Computed values

formula; space group; theory; result
CdZnCl4; Fd-3m, #227; r²SCAN+rVV10; "density 3.23 g/cm³; energy above competing phases 269 meV/atom; cohesive energy 2.53 eV/atom"
Pb2Al3I13; R32; PBE; magnetic moment 0.00 μB per atom
HfFeNi2B2; Cmmm; r2SCAN; volume 10.3 Å³ per atom
CoBeP; Pnma; r2SCAN; formation energy -0.32 eV per atom
Nb4Pd5Sn5; I-4; HSE06; calculated least direct gap 1.10 eV
LuBiO3; R3c, #161; r2SCAN; "density 9.41 g/cm³; energy above competing phases 42 meV/atom; cohesive energy 5.56 eV/atom"
SrMn2O4; C2221; r²SCAN+U+rVV10; magnetic moment 0.00 μB per atom
quartz-type BAsO4; -; r2SCAN; formation energy -1.79 eV per atom
MnTcO3; R-3, #148; r2SCAN; "largest atomic moment 3.93 μB; magnetisation 0.42 T; lead of parallel spins over the best other order -73 meV per magnetic atom"
InPbBi2; P-6m2; r2SCAN; magnetic moment 0.00 μB per atom
BiGaO3; R-3; r2SCAN; magnetic moment 0.00 μB per atom
La2Y3P4; R-3m, #166; r2SCAN; "density 4.61 g/cm³; cohesive energy 5.37 eV/atom"